Compound, Symmetry, Case, Theory, Result
orthorhombic RhSrBaH5, "Imm2, no. 44", "+2.4% strain along the [100] axis, no transverse cell relaxation", vdW-DF-cx, electron effective mass 0.67 m_e
rhombohedral PdF3, "R-3c, no. 167", "(10-10) biaxial strain, ε = +2.4%", DFT-r2SCAN, "density of states within about 0.2 eV of the Fermi level 0.559 states/eV per atom; energy relative to the unstrained cell 2.798 meV/atom; mean in-plane stress, positive in tension 1.887 GPa"